Task: estimate the r2SCAN result for the (100) B20 iron germanide surface [P213, cubic].
Answer: γ_surf 1.31 J/m^2

Task: estimate the r2SCAN result for the (103) tetragonal DyRh2B2 surface [I4/mmm, tetragonal].
Answer: γ_surf 1.82 J/m^2

Task: estimate the r2SCAN result for the (10-17) trigonal Ca5Bi2Mg2TeI6 surface [P3m1, trigonal].
Answer: γ_surf 0.24 J/m^2

Q: What does r2SCAN+rVV10 give for the (0001) trigonal Y2ThO4ClF surface [P-3m1, trigonal]?
A: The γ_surf is 0.17 J/m^2.

Q: What does r2SCAN give for the (112) tetragonal NaSrB2S4 surface [I4/mcm, tetragonal] (remark: perhaps lowered by a distortion)?
A: The γ_surf is 0.01 J/m^2.

Q: What does r2SCAN give for the (010) orthorhombic Er3ZnN surface [Pnma, orthorhombic]?
A: The γ_surf is 1.37 J/m^2.

Task: estimate the r2SCAN+rVV10 result for the (112) orthorhombic InGaI4 surface [Pnna, orthorhombic].
Answer: γ_surf 0.16 J/m^2

Task: estimate the r2SCAN+rVV10 result for the (013) orthorhombic MgInSnAs3 surface [Imm2, orthorhombic] (remark: may be polar).
Answer: γ_surf 0.74 J/m^2

Task: estimate the r2SCAN+rVV10 result for the (10-10) rhombohedral Mg7TeI12 surface [R-3, rhombohedral].
Answer: γ_surf 0.28 J/m^2

Task: estimate the r2SCAN result for the (221) monoclinic Ti2RuIr2GeSi surface [Cc, monoclinic] (remark: may be polar).
Answer: γ_surf 2.15 J/m^2

Task: estimate the r2SCAN result for the (110) tetragonal Cu3AgBe4 surface [P4/mmm, tetragonal].
Answer: γ_surf 1.72 J/m^2

Q: What does r2SCAN+rVV10 give for the (100) tetragonal LiBaMgAlSiN4 surface [P42, tetragonal]?
A: The γ_surf is 1.19 J/m^2.

Q: What does r2SCAN+rVV10 give for the (100) monoclinic MnIn22SiAs8Se24 surface [Cm, monoclinic] (remark: may be polar)?
A: The γ_surf is 0.58 J/m^2.

Task: estimate the r2SCAN+rVV10 result for the (001) tetragonal Ca2ZnSb2 surface [I-42d, tetragonal].
Answer: γ_surf 0.75 J/m^2

Task: estimate the r2SCAN result for the (100) surface of ZrAl2 [Fd-3m].
Answer: γ_surf 1.84 J/m^2

Task: estimate the r2SCAN+rVV10 result for the (001) triclinic TaTe2Cl6 surface [P-1, triclinic].
Answer: γ_surf 0.13 J/m^2

Task: estimate the r2SCAN result for the (11-20) rhombohedral Y3PdCu surface [R3, rhombohedral].
Answer: γ_surf 1.14 J/m^2

Q: What does r2SCAN give for the (110) cubic AcRuGe3 surface [Pm-3n, cubic] (remark: perhaps lowered by a distortion)?
A: The γ_surf is 0.94 J/m^2.

Task: estimate the r2SCAN result for the (332) CuAl2-type dimolybdenum boride surface.
Answer: γ_surf 3.26 J/m^2

Task: estimate the r2SCAN+rVV10 result for the (11-20) trigonal YCuTe2 surface [P3m1, trigonal].
Answer: γ_surf 0.68 J/m^2

Q: What does r2SCAN give for the (011) orthorhombic LiAlW2N4 surface [Pnnm, orthorhombic]?
A: The γ_surf is 2.74 J/m^2.

Task: estimate the r2SCAN result for the (11-20) hexagonal Y3Sc3MoSb2 surface [P-62m, hexagonal].
Answer: γ_surf 1.10 J/m^2

Task: estimate the r2SCAN result for the (001) tetragonal Ba3In2O5Cl2 surface [I4/mmm, tetragonal].
Answer: γ_surf 0.15 J/m^2

Q: What does r2SCAN give for the (112) surface of Y2RuIr [P4/mmm]?
A: The γ_surf is 1.67 J/m^2.

Q: What does r2SCAN+rVV10 give for the (10-10) surface of RaNbO3 [P63/mmc]?
A: The γ_surf is 1.20 J/m^2.

Task: estimate the r2SCAN result for the (210) tetragonal Ti5Si4 surface [P41212, tetragonal].
Answer: γ_surf 2.13 J/m^2

Task: estimate the r2SCAN+U+rVV10 result for the (120) surface of ZnMoO4 [P2/c].
Answer: γ_surf 0.94 J/m^2

Q: What does r2SCAN+U give for the (100) triclinic Hg4Ti6Ta4O25 surface [P-1, triclinic] (remark: perhaps lowered by a distortion)?
A: The γ_surf is 0.57 J/m^2.

Task: estimate the PBEsol result for the (102) tetragonal Ba5Ge3 surface [P4/ncc, tetragonal].
Answer: γ_surf 0.50 J/m^2

Q: What does r2SCAN+U give for the (01-12) face of trigonal gallium vanadate (GaVO4) [P3121, trigonal]?
A: The γ_surf is 0.70 J/m^2.

Q: What does r2SCAN give for the (101) tetragonal NiRhPt2 surface [P4/mmm, tetragonal]?
A: The γ_surf is 2.04 J/m^2.

Q: What does r2SCAN give for the (30-34) hexagonal TaMo3N6 surface [P63/mcm, hexagonal]?
A: The γ_surf is 2.21 J/m^2.